Crystal & System & Method & Remark & H–N distance of the forming or breaking bond in the activated complex [Å] & Hf–O distance of the forming or breaking bond in the activated complex [Å] & O–H distance of the forming or breaking bond in the activated complex [Å] & Hf–N distance of the forming or breaking bond in the activated complex [Å] \\
\hline
amorphous HfO2 with 6.7 OH per nm² & reaction O-H* + Hf(NMe2)4 → O-Hf(NMe2)3* + HNMe2 (Hf(NMe2)4 = tetrakis(dimethylamido)hafnium) at a full inhibitor layer of iodoethane (bound by EtI → C2H5* + I*; 1.7 per nm²), 1.19 nm² cell & r2SCAN+rVV10 & one patch of a glass that a learned potential made; other bonds change too & 1.50 & 2.28 & 1.11 & 2.18 \\
amorphous TiO$_2$ with 4.1 OH/nm² & reaction O-H* + Hf(NMe2)4 → O-Hf(NMe2)3* + HNMe2 (Hf(NMe2)4 = tetrakis(dimethylamido)hafnium) at a full inhibitor layer of 3-hexyne (bound by hexyne + H* → C6H11*; 2.7 per nm²), less one molecule per cell,, 1.46 nm² cell & r2SCAN+rVV10 & one patch of a glass that a learned potential made & 1.58 & 2.35 & 1.03 & 2.38 \\